Crystal & Symmetry & Case & Method & N adsorption energy (RPBE) [eV] \\
\hline
CoPd7Si8 & P-1 & (1-11) surface & RPBE & -0.26 \\
tetragonal CaNi₄Ga₂ & I4/mcm & (1 0 0) surface & RPBE & 0.04 \\
LiY3Te4 & I4/mmm & (100) surface & RPBE & 0.46 \\
EuCu4P3 & P4/mmm & (102) surface & RPBE & 0.53 \\
Tb3InS & Pnma & (201) surface & RPBE & -2.76 \\
Nb₂AlC MAX phase & - & (101̄0) surface & RPBE & -1.48 \\
monoclinic AuGa & P2₁/m & (1 1 1̄) surface & RPBE & 1.59 \\
La4Au3Ge & Pmm2 & (001) surface & RPBE & -0.78 \\